{"formula": "hexagonal NbNi₆Ga", "sg": "P6̄m2", "xc": "SevenNet-l3i5 (machine-learned potential)", "elastic stiffness coefficient c44 [GPa]": 51.73, "Poisson's ratio from the Hill-averaged bulk and shear moduli": 0.365, "longitudinal wave velocity of the polycrystalline aggregate [km s⁻¹]": 5.757, "vt (polycrystal) [km s⁻¹]": 2.654, "Debye temperature ΘD from the average sound velocity [K]": 390.0}
{"formula": "trigonal MgPb₃Sn₂Se₆", "sg": "P3m1", "xc": "PBEsol", "elastic stiffness coefficient c44 [GPa]": 44.68, "Poisson's ratio from the Hill-averaged bulk and shear moduli": 0.275, "longitudinal wave velocity of the polycrystalline aggregate [km s⁻¹]": 3.666, "vt (polycrystal) [km s⁻¹]": 2.043, "Debye temperature ΘD from the average sound velocity [K]": 227.5}
{"formula": "Nb2PtPd", "sg": "P4/mmm", "xc": "PET-OMat-S (machine-learned potential)", "elastic stiffness coefficient c44 [GPa]": 124.6, "Poisson's ratio from the Hill-averaged bulk and shear moduli": 0.293}
{"formula": "rhombohedral AgBiSTe", "sg": "R3m", "xc": "LDA", "elastic stiffness coefficient c44 [GPa]": 27.01, "Poisson's ratio from the Hill-averaged bulk and shear moduli": 0.341, "longitudinal wave velocity of the polycrystalline aggregate [km s⁻¹]": 3.592, "vt (polycrystal) [km s⁻¹]": 1.762, "Debye temperature ΘD from the average sound velocity [K]": 203.8}
{"formula": "tetragonal YV₂Sn₂", "sg": "I4/mmm", "xc": "HSE06", "remark": "doubtful: the cell is unstable against strain in DFT", "elastic stiffness coefficient c44 [GPa]": 48.29, "Poisson's ratio from the Hill-averaged bulk and shear moduli": 0.334}
{"formula": "tetragonal Ca₃AgIn₂", "sg": "P4/mmm", "xc": "MACE-MPA-0 (machine-learned potential)", "elastic stiffness coefficient c44 [GPa]": 26.73, "Poisson's ratio from the Hill-averaged bulk and shear moduli": 0.253, "longitudinal wave velocity of the polycrystalline aggregate [km s⁻¹]": 3.499, "vt (polycrystal) [km s⁻¹]": 2.011, "Debye temperature ΘD from the average sound velocity [K]": 219.2}
{"formula": "hexagonal KGeP", "sg": "P6₃mc", "xc": "PET-OMAD-S (machine-learned potential)", "elastic stiffness coefficient c44 [GPa]": 23.94, "Poisson's ratio from the Hill-averaged bulk and shear moduli": 0.239, "longitudinal wave velocity of the polycrystalline aggregate [km s⁻¹]": 4.687, "vt (polycrystal) [km s⁻¹]": 2.743, "Debye temperature ΘD from the average sound velocity [K]": 311.4}
{"formula": "Y2AuZnSi2", "sg": "P-6m2", "xc": "SevenNet-0 (machine-learned potential)", "elastic stiffness coefficient c44 [GPa]": 25.42, "Poisson's ratio from the Hill-averaged bulk and shear moduli": 0.375, "longitudinal wave velocity of the polycrystalline aggregate [km s⁻¹]": 4.279, "vt (polycrystal) [km s⁻¹]": 1.915, "Debye temperature ΘD from the average sound velocity [K]": 235.3}